Computed values

orthorhombic Ga4GeO4 (space group Cmc2_1, No. 36) / SevenNet-l3i5 (machine-learned potential) / energy of formation: -1.25 eV/atom
Co6NiGe4 (space group P3m1) / r2SCAN (remark: doubtful) / energy of formation: -0.01 eV/atom
trigonal W6Hf7O30 (space group P3, No. 143) / PBEsol (remark: doubtful: two programs disagree under PBEsol) / energy of formation: -2.74 eV/atom
Bi3Se3O2 (space group I4/mmm) / SevenNet-0+D3(BJ) (machine-learned potential) / energy of formation: -0.79 eV/atom
tetragonal CoRuMn14 (space group P4/mmm, No. 123) / MACE-MPA-0 (machine-learned potential) / energy of formation: -0.02 eV/atom
trigonal ordered Hf0.8Zr0.2S1.8Se0.2 (space group P3m1, No. 156) / SevenNet-l3i5+D3(BJ) (machine-learned potential) / energy of formation: -1.65 eV/atom
tetragonal CoNi6Si7 (space group P4/mmm, No. 123) / r2SCAN / energy of formation: -0.25 eV/atom
trigonal Bi4As2Te3 (space group P-3m1, No. 164) / r2SCAN+D3(BJ) / energy of formation: -0.14 eV/atom
InGaAl2Sb4 (space group R3m) / r2SCAN / energy of formation: -0.23 eV/atom
monoclinic Al5AgNi2 (space group P2, No. 3) / PBEsol / energy of formation: -0.23 eV/atom
orthorhombic Ni4Pt3Fe4Mn (space group Pmmm, No. 47) / optB88-vdW (remark: doubtful: it includes the strain energy of another functional's geometry) / energy of formation: -0.14 eV/atom
orthorhombic MnNaRbF5 (space group Pmmm, No. 47) / PBEsol / energy of formation: -2.59 eV/atom
NaAlZr2O6 (space group Pmm2) / vdW-DF-cx (remark: doubtful: it includes the strain energy of another functional's geometry) / energy of formation: -2.98 eV/atom
Co4Ni3Pt (space group P2/m) / vdW-DF2 (remark: doubtful: it includes the strain energy of another functional's geometry) / energy of formation: 0.13 eV/atom
tetragonal Al3NiCu2 (space group P4/mmm, No. 123) / r2SCAN / energy of formation: -0.38 eV/atom
orthorhombic Ru4Zr2TiGe2Si2 (space group Immm, No. 71) / optB88-vdW (remark: doubtful: it includes the strain energy of another functional's geometry) / energy of formation: -0.57 eV/atom
tetragonal Co5Nb3Ti2 (space group P4/mmm, No. 123) / PET-OMat-S (machine-learned potential) / energy of formation: -0.21 eV/atom
tetragonal ordered La2Ni3RhSi0.5Ge3.5 (space group I-42m, No. 121) / AM05 (remark: doubtful: it includes the strain energy of another functional's geometry) / energy of formation: -0.79 eV/atom
tetragonal In2GeTe (space group I-42d, No. 122) / vdW-DF2 (remark: doubtful: it includes the strain energy of another functional's geometry) / energy of formation: -0.11 eV/atom
monoclinic Te2AsPCl2 (space group Cm, No. 8) / rVV10 / energy of formation: -0.35 eV/atom
GdPtSi (space group I41md) / MACE-MPA-0 (machine-learned potential) / energy of formation: -1.16 eV/atom
trigonal AlNaTe2 (space group P-3m1, No. 164) / RPA@r2SCAN (remark: doubtful: it includes the strain energy of another functional's geometry) / energy of formation: -0.84 eV/atom
monoclinic NiRhSi3Ge (space group Pm, No. 6) / LDA (remark: doubtful: it includes the strain energy of another functional's geometry) / energy of formation: -0.42 eV/atom
orthorhombic iron diboride (space group Pmmn, No. 59) / r2SCAN / energy of formation: -0.10 eV/atom
tetragonal AgNa2TlO2 (space group I4/mmm, No. 139) / HSE06 (remark: doubtful: it includes the strain energy of another functional's geometry) / energy of formation: -0.75 eV/atom
tetragonal MoPbF6 (space group I4/m, No. 87) / r2SCAN / energy of formation: -2.64 eV/atom
trigonal Ga2B2N3As (space group P3m1, No. 156) / rev-vdW-DF2 / energy of formation: -0.25 eV/atom
MnPt2Al (space group Cmmm) / vdW-DF2 (remark: not the ground state; doubtful: it includes the strain energy of another functional's geometry) / energy of formation: -0.60 eV/atom
orthorhombic Al6Co5Ag (space group Cmmm, No. 65) / BEEF-vdW / energy of formation: -0.44 eV/atom
hexagonal MgTi6S2 (space group P-62m, No. 189) / PET-OMat-S (machine-learned potential) / energy of formation: -0.45 eV/atom
tetragonal Ta2CuLaO7Cl (space group P4/mmm, No. 123) / r2SCAN / energy of formation: -2.81 eV/atom
tetragonal In2Ca3O5Se (space group P4/mmm, No. 123) / SevenNet-0 (machine-learned potential) / energy of formation: -1.98 eV/atom